Calculated properties

| formula | space group | system | method | remark | result |
|---|---|---|---|---|---|
| adsorbed cyclo-C(O)CHCH2CHCHCHCHCH on the (100) surface of rhodium | - | - | optB88-vdW//rev-vdW-DF2 | the same calculation in rev-vdW-DF2 missed its lab check | formation energy (against H2O(g), CH4(g) and H2(g)) 6.33 eV |
| HfZrO4 | No. 7 | point defect Pt_{Hf}, polar orthorhombic phase, Hf and Zr in alternate (001) planes, charge -1, spin 1/2, about C1 symmetry, nucleus: Zr with 7 O at 2.03 to 2.28 Å, 3.22 Å from the atom with the most spin | DD-PBE0 on HSE06 geometries | hardly checked against measurements for such a metal; the isotropic part lacks core polarization | axial ⁹¹Zr hyperfine coupling b (A∥ = a + 2b) 0.19 MHz |
| gaseous Cu(acac)(thf) | - | name: (acetylacetonato)(tetrahydrofuran)copper | G0W0@ωB97X-D3(BJ)//ωB97X-D3(BJ) | not checked against measurements | binding energy of occupied level 13 (counted from the highest, with levels of like energy grouped) 13.0 eV; binding energy of occupied level 14 (counted from the highest, with levels of like energy grouped) 13.2 eV; binding energy of occupied level 15 (counted from the highest, with levels of like energy grouped) 13.7 eV; binding energy of occupied level 16 (counted from the highest, with levels of like energy grouped) 13.7 eV; binding energy of occupied level 17 (counted from the highest, with levels of like energy grouped) 14.4 eV; binding energy of occupied level 18 (counted from the highest, with levels of like energy grouped) 14.9 eV |
| Ge adatom on Ru(10-10) | - | - | transition-state theory on r²SCAN+rVV10 with PBEsol's prefactor | this method missed its lab check on barriers; the slab's magnetism may be an artefact | rate per path of hopping in the easiest direction (25 °C) 14000 s⁻¹; rate per path of hopping in the easiest direction (100 °C) 960000 s⁻¹; rate per path of hopping in the easiest direction (250 °C) 1.1e+08 s⁻¹; rate per path of hopping in the easiest direction (400 °C) 1.6e+09 s⁻¹ |
| trigonal Ta2C | No. 164 | point defect Rh_{C} | r²SCAN | not checked against measurements | solution energy (against bulk Rh and diamond) 6.47 eV |
| In-Zn-O in the amorphous phase (In:Zn at. ratio 2:1) | - | In atom (with a share of the trapped electrons; neighbours O at 2.10, 2.12 and 2.21 Å; nearest metal In at 2.85 Å; 2.49 Å from the defect) at interstitial H (charge -1; as a hydroxyl; nearest metals Zn at 2.4 Å, In at 2.5 Å, Zn at 2.6 Å, In at 2.8 Å and In at 3.1 Å) | r²SCAN | not checked against measurements; a learned potential made the glass; metals trap two of the electrons, and in HSE06 such forms are almost never as stable as charge +1; includes a lasting rearrangement of the glass; without the cell's charged background, about 0.2 eV higher per unit of positive charge; with the core hole its sign may differ | initial-state In 1s binding-energy shift (relative to its element's mean in the defect-free film) 0.56 eV; initial-state In 1s binding-energy shift (relative to the same atom without the defect) 0.50 eV |
| zinc-blende CdTe | F-43m | Cl on Te's site, in its lowest form at each charge | HSE06 | it may have changed its form; not checked against measurements | change in formation energy at a hydrostatic volume change of +1.5% (charge +1, Fermi level at the valence band top) -28 meV; change in formation energy at -1% strain under uniaxial stress along [110] in the most favourable orientation (charge +1, Fermi level at the valence band top) 26 meV; change in formation energy at +1% strain under uniaxial stress along [110] in the most favourable orientation (charge +1, Fermi level at the valence band top) 2 meV |
| monoclinic ZrO2 | - | Vac_{O}-Y_{Zr} associate, charge 0, spin 1/2, on the O site with 3 Zr at a mean 2.09 Å, about C1 symmetry, nucleus: O with 3 Zr at 2.11 to 2.30 Å and 1 Y at 2.29 Å, 4.52 Å from the atom with the most spin | HSE06 | - | net p spin on the atom (in its PAW sphere) 0.011 electrons |
| free-standing 2H-MoTe2 monolayer with an adsorbed Mg atom | - | - | rev-vdW-DF2 | such values missed their lab check | transition level above valence band (+1/0) 0.23 eV; transition level below conduction band (+1/0) 0.88 eV; transition level relative to the vacuum level (+1/0) -4.85 eV |
| c-BN | - | point defect Vac_{B}, net spin 1 μB at charge -2 and 0 μB at charge -3 | HSE06 | the carrier changes its orbital on the way; such barriers missed their lab check, and real ones can be far lower | classical capture barrier from the configuration-coordinate curves (electron capture at charge -2) 1.11 eV; Marcus capture barrier (electron capture at charge -2) 1.44 eV |
| amorphous Ga2O3 | - | O atom (bonded to 3 Ga; 3.81 Å from the defect) at an O vacancy (charge +2; the missing O was bonded to 4 Ga; nearest metals Ga at 2.1 Å, Ga at 2.1 Å, Ga at 2.3 Å, Ga at 2.4 Å and Ga at 3.1 Å) | r²SCAN | such values missed their lab check; a learned potential made the glass | quadrupole coupling C_Q of ¹⁷O 4.90 MHz; field-gradient asymmetry η 0.53 |
| SiO2 on the polar faces of 4H-SiC (model 3) | - | Si atom (bonded to 1 H at 1.79 Å and 4 C at 1.89 to 1.93 Å; bonded to the added H; 6.4 Å into the 4H-SiC from the interface at the C face (000-1) of 4H-SiC) at interstitial H (charge -1; 7.0 Å into the 4H-SiC from the interface at the C face (000-1) of 4H-SiC) in a stack | HSE06 ΔSCF | atoms' shifts narrowly missed their lab check; one small model of the interface; the frozen core made Si's shifts 12% too large in test molecules | core-level Si 2p binding-energy shift (relative to the mean line inside the 4H-SiC without the defect) -0.56 eV |
| vapor-phase conversion of Mo(CH3)3F3 and Al(CH3)3 into Mo(CH3)4F2 and Al(CH3)2F by exchange of ligands | - | - | ωB97X-D3(BJ) | - | transition-state entropy at 298 K and 1 bar (relative to the separated reactants, singlet path, step 2 of 2) -202.9 J/(mol K); zero-point contribution to the transition-state enthalpy (relative to the separated reactants, singlet path, step 2 of 2) 8.3 kJ/mol |
| α-cristobalite SiO2(101) with 4.9 single silanols per nm² | - | band of the Si-O stretch of OH bonded to Si (mixed with the motion of the slab's own bonds; 4 modes per cell) at the reacting site after the step O-HfCl3* + glycol → O-HfCl2(OCH2CH2OH)* + HCl (earlier: HfCl4 binds at O-H and loses Cl as HCl), 1.6 nm² cell | PBEsol | another conformer than in r2SCAN+rVV10; the product may have lower forms | mean length of the stretching bonds 1.626 Å |
| amorphous In-Ga oxide (In:Ga = 1:2) | - | O atom (bonded to 2 In and 1 Ga; 3.46 Å from the defect) at interstitial H (charge +1; as a hydroxyl; nearest metals Ga at 2.3 Å, Ga at 2.7 Å, In at 2.7 Å, Ga at 2.8 Å and Ga at 2.9 Å) | HSE06 on r²SCAN geometries | such values missed their lab check; a learned potential made the glass; includes a lasting rearrangement of the glass | quadrupole coupling C_Q of ¹⁷O 6.58 MHz |
| rutile GeO2 | - | point defect Os_{Ge}, charge +2 | r²SCAN | - | Bader charge of O (mean over 6 atoms 1.9 Å from the defect's centre) -1.08 e; Bader charge of Ge (mean over 2 atoms 3.0 Å from the defect's centre) 2.58 e; Bader charge of O (mean over 4 atoms 3.3 Å from the defect's centre) -1.28 e; Bader charge of O (mean over 3 atoms 3.5 Å from the defect's centre) -1.28 e; Bader charge of Ge (mean over 2 atoms 3.5 Å from the defect's centre) 2.59 e |
| Hf at the coincidence interface of Cu(111) with Ta-terminated WC-type TaN(0001) | - | one solute atom per 0.66 nm², matched at 4:3 surface cells, rotated by 30°, TaN strained by -0.6% and -0.6% | RPBE | the same calculation in r2SCAN missed its lab check; an idealized interface, with no sites tried inside the TaN; the conductor would break within itself first | Rice-Wang change in the work of separation per solute atom (negative if embrittling) (solute on the TaN fracture surface) 0.48 eV |
| amorphous In-Ga-Zn oxide (In:Ga:Zn = 1:3:6) | - | O atom (bonded to 2 Ga and 1 Zn; 1.95 Å from the defect) at an O vacancy holding two H (charge +2; as one H on metal and a hydroxyl; the missing O was bonded to 2 Ga and 1 Zn; nearest metals Ga at 1.8 Å, Ga at 1.9 Å, Zn at 2.6 Å, Zn at 3.2 Å and Ga at 3.4 Å) | r²SCAN | not checked against measurements; a learned potential made the glass; without the cell's charged background, about 0.2 eV higher per unit of positive charge; with the core hole its sign may differ | initial-state O 1s binding-energy shift (relative to its element's mean in the defect-free film) 0.43 eV; initial-state O 1s binding-energy shift (relative to the same atom without the defect) 0.61 eV |
| the reaction Cu(hfac)(cod)* → Cu(cyclo[CH2CH2CHCHCH2CHCHCH])(hfac)* + H* on Al-terminated θ-CuAl2(001) precovered with 15.9 Al per nm² | - | 1.83 nm² cell, cod: 1,5-cyclooctadiene, hfac: hexafluoroacetylacetonate | harmonic transition-state theory on rev-vdW-DF2 | this method missed its lab check on clean surfaces' barriers; the surface itself rearranges; may be too fast, as any rise to the separated fragments isn't counted | log10 of the forward rate constant in s⁻¹ (200 °C) -1.9; log10 of the forward rate constant in s⁻¹ (300 °C) 0.8; log10 of the forward rate constant in s⁻¹ (400 °C) 2.7 |
| hydrogen interstitial defect in a-In-Sn-O, In/Sn = 1/1 | - | - | HISS | a learned potential made the glass; not checked against measurements | standard deviation over sites of the transition level (+1/-1, counting only the hydride at -1) 0.15 eV |
| OH/H-terminated Si(100)-(2×1) (one of each per dimer, all OH on the same side of the dimer row) | - | Cl atom (bonded to Nb; Cl-Nb 2.33 Å; one of 4 alike) of intact adsorbed NbCl5, coverage 0.85 per nm² | HSE06 ΔSCF on r²SCAN+rVV10 geometries | its lab check passed, but had no case like this; the surface is metastable, as it has a lower form; less sure, as electrons probably drifted into a level that the hole pulls down | core-level Cl 2p3/2 binding energy (from the vacuum level of the adsorbate-free surface, calibrated to one measured line) 203.43 eV |
| bare anatase TiO2(101) slab | - | ordered monolayer of the thiol C11H25NS (R-SH → RS* + H*, R = 11-aminoundecyl, H* on a surface anion), 5.17 molecules per nm², 2 per cell | rev-vdW-DF2 | not checked against measurements; protons moved, so the layer isn't quite the equation's product | reaction energy per molecule (from the uncoated surface and the gas, negative if favourable) -1.72 eV; reaction energy per area (from the uncoated surface and the gas, negative if favourable) -8.9 eV/nm² |
| isolated slab with 5 metal-atom layers built from bulk P42/nmc HfO2 in the (101) orientation | - | indexed on a 3.6 × 3.6 × 5.2 Å cell, with 4 H2O taken up on each face per 45 Å² cell | r²SCAN+rVV10 | this method missed its lab check; the bare film is only metastable; it may have no barrier to the lower form; only metastable | energy change from the bare film (per H2O taken up, negative if favorable) -1.304 eV |
| lateral P transport along the coincidence interface of the (111) face of Rh with the Si-terminated (111) face of 3C-SiC | - | matched at 4:3 surface cells, rotated by 30°, SiC strained by 0.7% and 0.7% | RPBE | the same calculation in r2SCAN missed its lab check; an idealized interface | energy of the substitutional P above the most stable state of P there 0.00 eV; energy of the pair of substitutional P and a vacancy on Rh sites above the most stable state of P there 1.07 eV; energy of the P interstitial or interstitialcy above the most stable state of P there 0.61 eV |
| amorphous 2:1:2 indium-gallium-zinc oxide | - | O atom (bonded to 2 In, 1 Ga and 1 Zn; 2.69 Å from the defect) at interstitial H (charge -1; as a hydroxyl; nearest metals In at 2.7 Å, Zn at 2.7 Å, Zn at 2.7 Å, Ga at 2.9 Å and Zn at 3.0 Å) | r²SCAN | such values missed their lab check; a learned potential made the glass; metals trap two of the electrons, and in HSE06 such forms are almost never as stable as charge +1; includes a lasting rearrangement of the glass | quadrupole coupling C_Q of ¹⁷O 2.43 MHz; field-gradient asymmetry η 0.23 |
| S vacancy with 2 H atoms added near the interface between amorphous SiO2 and monolayer MoS2 | - | 1.5 Å into the monolayer MoS2 from interface 1 | TASK | one site in one model; one charge is only metastable; includes a wider rearrangement of the stack; the same calculation in HSE06 missed its lab check | transition level above valence band of monolayer MoS2 (-1/-2) 2.31 eV |
| encounter complex for gas-phase conversion of AlH2F and BH3 into AlH3 and BH2F by ligand exchange | - | singlet | ωB97X-D3(BJ) | - | Al-F distance (bond that the reaction breaks) 1.65 Å; Al-F Mayer bond order (bond that the reaction breaks) 1.11; B-H distance (bond that the reaction breaks) 1.28 Å; B-H Mayer bond order (bond that the reaction breaks) 0.53; Al-H distance (bond that the reaction forms) 1.75 Å; Al-H Mayer bond order (bond that the reaction forms) 0.42 |
| NH3* on Mo(321) at an acac precoverage of 1.8 nm⁻² | - | 1.67 nm² cell, acac: acetylacetonate | RPBE//rev-vdW-DF2 | the same calculation in rev-vdW-DF2 missed its lab check on clean surfaces; the layer has a lower arrangement that the search missed | adsorption energy (negative if bound) -0.72 eV |
| thermal ALD of CoSi2 on Si-terminated CoSi2(111) from Co(CO)3(NO), then SiH3N(CH3)2 | - | doses: 10 Pa for 2 s then 100 Pa for 10 s, with 5 s purges | a mean-field microkinetic model on rev-vdW-DF2 (worse than guessing on published processes) | this model missed its lab check; the model has no sink for the precursor's carbon, so any that stays limits growth; saturation is unsure, as dense layers rebuild the surface; no growth of CoSi2, with solid Si3N4 favoured; that may be false, as this functional puts deposition too far uphill | net Co growth per cycle (200 °C) 0.0077 atoms/nm²; net Si growth per cycle (200 °C) 0.015 atoms/nm² |
| In on Al's site near the interface of Al2O3 on As-terminated In0.5Ga0.5As(001) | - | 0.2 Å into the amorphous Al2O3 from interface 1, the upper As-terminated (001) face of In0.5Ga0.5As against Al2O3, at a site bonded to 1 As + 4 O | HSE06 | one site in one model; one charge is only metastable; the glass itself may hold the carrier; includes a wider rearrangement of the stack; not converged with the cell's size; this method missed its lab check | transition level above valence band of In0.5Ga0.5As (-1/-2) 0.60 eV; transition level below conduction band of In0.5Ga0.5As (-1/-2) -0.08 eV; transition level above valence band of amorphous Al2O3 (-1/-2) 4.66 eV; transition level below conduction band of amorphous Al2O3 (-1/-2) 0.78 eV |
| zinc-blende AlAs | No. 216 | Al-vacancy-assisted migration of Al-site Zn, path: the lowest for long-range travel, charge -4 | PBEsol | the pair may not be bound; not checked against measurements | migration barrier 1.52 eV |
| 4H-SiC | - | Si_{C}-Mg_{Si} associate, on the hexagonal site of Si and the quasi-cubic site of C, net spin 2 μB at charge +2 and 1 μB at charge +1, in a metastable form at charge +2 | HSE06 | it has rearranged away from the named sites; one charge is never the lowest (negative U); from an extrapolated curve; such barriers missed their lab check, and real ones can be far lower | classical capture barrier from the configuration-coordinate curves (electron capture at charge +2) 1.48 eV |